DFT results

- MgIr4B4 (space group P4_2/n): r2SCAN meta-GGA bulk modulus 230 GPa
- BaLaSn (space group I4/mmm): r2SCAN meta-GGA bulk modulus 30 GPa
- BaRh2GaSn (space group I4mm): r2SCAN meta-GGA bulk modulus 61 GPa
- LaNi4P3 (space group P4/mmm): r2SCAN meta-GGA bulk modulus 134 GPa
- YRu2AlC (space group Cmcm): r2SCAN meta-GGA bulk modulus 163 GPa
- Pd6ZnBi (space group P4/mmm): r2SCAN meta-GGA bulk modulus 156 GPa
- Lu3BiO3 (space group C2/m): r2SCAN meta-GGA bulk modulus 112 GPa
- Ca3MnO4 (space group Pmmm): r²SCAN+U bulk modulus 126 GPa
- Sr3Ag4Si4 (space group Immm): r2SCAN meta-GGA bulk modulus 64 GPa
- La2ScZn3Ga4 (space group P-4m2): r2SCAN meta-GGA bulk modulus 75 GPa
- Sr3Al2ZrO9 (space group P-3m1): r2SCAN meta-GGA bulk modulus 161 GPa
- Sr3Ca4Sn3N2 (space group Cmmm): r2SCAN meta-GGA bulk modulus 45 GPa
- UNb3O10 (space group Fddd): r²SCAN+U bulk modulus 156 GPa
- Ba2GeS3F2 (space group Pnma): r2SCAN meta-GGA bulk modulus 46 GPa
- SrLaN2 (space group C2/m): r2SCAN meta-GGA bulk modulus 50 GPa
- Zr2TaC3 (space group Pnma): r2SCAN meta-GGA bulk modulus 265 GPa
- La5Co3 (space group P-1): r2SCAN meta-GGA bulk modulus 37 GPa
- Cs2Ni3Se4 (space group Fmmm): r²SCAN+rVV10 bulk modulus 28 GPa
- Y5Sc (space group Cm): r2SCAN meta-GGA bulk modulus 43 GPa
- ZrGeSi (space group Cmcm): r2SCAN meta-GGA bulk modulus 124 GPa
- Ti2GaAl (space group P4/mmm): r2SCAN meta-GGA bulk modulus 125 GPa
- CaInGa (space group P-6m2): r2SCAN meta-GGA bulk modulus 50 GPa
- ZrTa2P (space group Cmcm): r2SCAN meta-GGA bulk modulus 190 GPa
- SrPdRhO6 (space group P312): r2SCAN meta-GGA bulk modulus 101 GPa
- Y2ScSe4 (space group Imma): r²SCAN+rVV10 bulk modulus 62 GPa
- Cs3GeS3 (space group C2/m): r²SCAN+rVV10 bulk modulus 22 GPa
- germanium(II) iodide (space group P6_3mc): r²SCAN+rVV10 bulk modulus 18 GPa
- Fe3B4 (space group Immm): r2SCAN meta-GGA bulk modulus 265 GPa
- Pd8SbAs2 (space group C2/m): r2SCAN meta-GGA bulk modulus 148 GPa
- TiFe4Ga (space group F-43m): r2SCAN meta-GGA bulk modulus 149 GPa
- Ti3W(PO4)6 (space group R3): r2SCAN meta-GGA bulk modulus 63 GPa
- rutile tantalum(IV) oxide: r2SCAN meta-GGA bulk modulus 274 GPa